tetragonal CeO8SrV2 (I-4m2) / r2SCAN shifted to the HSE06 gap / long-wavelength limit of the optical refractive index n∞: 2.14 / electronic contribution to the dielectric constant: 4.56 / 589 nm refractive index: 2.26 / birefringence Δn at long wavelengths: 0.202 / Δn at 589 nm: 0.229 / Abbe coefficient: 9.5
KNaNpCl6 (P-31c) / r2SCAN+U / calculated energy band gap: 2.5 eV
orthorhombic Ca5SrZn6 (Cmmm) / r2SCAN meta-GGA / ε1 at 633 nm: -1.5 / imaginary relative permittivity (2nk) at 633 nm: 10
SrPt3Ge2 (P63/mmc) / r2SCAN meta-GGA / CIELAB lightness: 79 / redness (a*): -2 / b*: 11 / chroma in the CIE L*a*b* colour space: 12
TiNbMn2 (P4/mmm) / r2SCAN meta-GGA / plasma energy: 5.57 eV / rms band velocity at the Fermi level: 5.79 ×10⁵ m/s / electrical resistivity times electron MFP: 9.74 ×10⁻¹⁶ Ω m² / smallest intraband plasma frequency: 5.52 eV / maximum Drude plasma frequency: 5.66 eV / ρ0λ along the best axis: 9.56 ×10⁻¹⁶ Ω m²
rhombohedral Ba4GdMn3O12 (R-3m) / r2SCAN+U / saturation magnetisation μ_0M_s: 0.37 T / spin polarisation at the Fermi level: 97 %
tetragonal CrH4Li (I4_1/amd) / HSE06 hybrid DFT / calculated spin-resolved band gap (one channel): 0.68 eV
tetragonal CGa2LaRu2 (P4/mmm) / r2SCAN meta-GGA / interband imaginary permittivity ε″ at 0.5 eV: 59 / interband imaginary permittivity ε″ at 0.75 eV: 35 / interband imaginary permittivity ε″ at 1 eV: 31 / interband imaginary permittivity ε″ at 1.25 eV: 32 / interband imaginary permittivity ε″ at 1.5 eV: 19 / interband imaginary permittivity ε″ at 2 eV: 14
ScPt2Si2 (C2/m) / r2SCAN meta-GGA / formation energy from the elements: -1.0 eV per atom
KGaUCl6 (P-31c) / r2SCAN+U / principal EFG component Vzz at the K site: 0.41 ×10²¹ V/m² / EFG asymmetry parameter η at the K site: 0.00 / unsigned quadrupole coupling constant (QCC) of K: 0.599 MHz / maximum potassium nuclear quadrupole resonance (NQR) frequency: 0.300 MHz / principal EFG component Vzz at the Ga site: 0.76 ×10²¹ V/m² / EFG asymmetry parameter η at the Ga site: 0.00
Dy2Mn3Si5 (P4/mnc) / r2SCAN meta-GGA / total magnetization excluding 4f moments: 1.75 μB per formula unit / non-4f contribution to the magnetisation: 0.13 T / P(EF) in % without 4f magnetic moments: 12
monoclinic O14P5Sm (P2_1/c) / r2SCAN meta-GGA / Sm 5d orbital occupancy per atom: 1.1 / occupied Sm 5d band center relative to the valence band maximum: -3.69 eV / P 3p orbital occupancy per atom: 1.1 / occupied P 3p band center relative to the valence band maximum: -5.93 eV / O 2p orbital occupancy per atom: 4.9 / occupied O 2p band center relative to the valence band maximum: -3.02 eV
tetragonal Co3CrMn4 (P4/mmm) / r2SCAN meta-GGA / interband imaginary permittivity ε″ at 0.5 eV: 80 / interband imaginary permittivity ε″ at 0.75 eV: 45 / interband imaginary permittivity ε″ at 1 eV: 30 / interband imaginary permittivity ε″ at 1.25 eV: 26 / interband imaginary permittivity ε″ at 1.5 eV: 23 / interband imaginary permittivity ε″ at 2 eV: 21
CaC2O2N2 (R3c) / HSE06 hybrid DFT / calculated minimum direct band gap: 5.24 eV / calculated energy gap including spin-orbit interaction: 5.23 eV
monoclinic Ga2NiY2 (C2/m) / r2SCAN meta-GGA / minimum nickel–gallium bond distance d_min: 2.41 Å / minimum yttrium–gallium bond distance d_min: 2.98 Å
tetragonal Ba3CaSr12 (P4/mmm) / r2SCAN meta-GGA / average QTAIM atomic volume of Ba: 51.9 Å^3 / average QTAIM atomic volume of Sr: 58.1 Å^3 / average QTAIM atomic volume of Ca: 80.0 Å^3